Q: What does LAK on r²SCAN geometries give for an In atom (bonded to 6 O; 3.87 Å from the defect) at an O vacancy (charge +2; the missing O was bonded to 3 Ga; nearest metals Ga at 1.4 Å, Ga at 2.2 Å, Ga at 2.4 Å, Ga at 3.4 Å and Ga at 3.5 Å) in a-In-Ga-O (cation ratio In:Ga = 1:5) (remark: such values missed their lab check, which had only other elements; a learned potential made the glass; the structure isn't a minimum in HSE06; includes a lasting rearrangement of the glass)?
A: The quadrupole coupling C_Q of ¹¹⁵In is 183 MHz.

Task: estimate the DFT-r2SCAN result for an In atom (bonded to 5 O; 3.42 Å from the defect) at an O vacancy holding one H (charge +1; as H on metal; the missing O was bonded to 1 In and 3 Zn; nearest metals Zn at 1.9 Å, Zn at 1.9 Å, In at 2.4 Å, Zn at 2.8 Å and In at 3.0 Å) in amorphous In-Zn oxide (In:Zn = 1:2) (remark: such values missed their lab check, which had only other elements; a learned potential made the glass; includes a lasting rearrangement of the glass).
Answer: quadrupole coupling C_Q of ¹¹⁵In -280 MHz and field-gradient asymmetry η 0.87

Q: What does HSE06 on r²SCAN geometries give for an In atom (bonded to 6 O; to 5 O without the defect; 3.02 Å from the defect) at interstitial H (charge -1; as a hydroxyl; nearest metals In at 2.6 Å, In at 3.0 Å, In at 3.0 Å, In at 3.3 Å and In at 3.3 Å) in a-In-Zn-O (cation ratio In:Zn = 5:1) (remark: such values missed their lab check, which had only other elements; a learned potential made the glass; the structure isn't a minimum in HSE06; it may ionize in a larger cell; metals trap two of the electrons, and in HSE06 such forms are almost never as stable as charge +1; includes a lasting rearrangement of the glass)?
A: The quadrupole coupling C_Q of ¹¹⁵In is -258 MHz.

Task: estimate the LAK on r²SCAN geometries result for an In atom (bonded to 4 O; to 5 O without the defect; 2.62 Å from the defect) at an O vacancy holding two H (charge +2; as one H on metal and a hydroxyl; the missing O was bonded to 1 In and 2 Ga; nearest metals Ga at 1.8 Å, In at 2.2 Å, Ga at 2.5 Å, Ga at 3.4 Å and Ga at 3.8 Å) in amorphous oxide with a metal composition of In:Ga:Zn = 2:3:1 (remark: such values missed their lab check, which had only other elements; a learned potential made the glass).
Answer: quadrupole coupling C_Q of ¹¹⁵In 431 MHz